First-principles data

## non-crystalline Ta2O5, one Ar atom
r²SCAN+rVV10 results
remark: not checked against measurements; a learned potential made the glass
E_sol (most stable site, vs. free gas, < 0 if bound, median of 5 cells): 0.17 eV
solution energy E_sol including ZPE at the lowest-energy site (vs. the free gas, negative = bound, median of 5 cells): 0.19 eV

## non-crystalline HfSiO4, one Ne atom
rev-vdW-DF2 on r²SCAN+rVV10 geometries results
remark: not checked against measurements; a learned potential made the glass
E_sol (most stable site, vs. free gas, < 0 if bound, median of 5 cells): -0.12 eV

## amorphous SiOCN with 11% H (modelled as Si40O40N18C10H14), one HCl molecule
PBE0-D3(BJ) on r²SCAN+rVV10 geometries results
remark: not checked against measurements; the glass is a bond-switching model; for the intact gas, which may also react with the glass
E_sol (most stable site, vs. free gas, < 0 if bound, median of 5 cells): -0.57 eV

## amorphous SiC:H dielectric whose H atomic fraction is 42% (represented by Si40C44H60), one CO molecule
r²SCAN on r²SCAN+rVV10 geometries results
remark: not checked against measurements; the glass is a bond-switching model; for the intact gas, which may also react with the glass
E_sol (most stable site, vs. free gas, < 0 if bound, median of 5 cells): 0.18 eV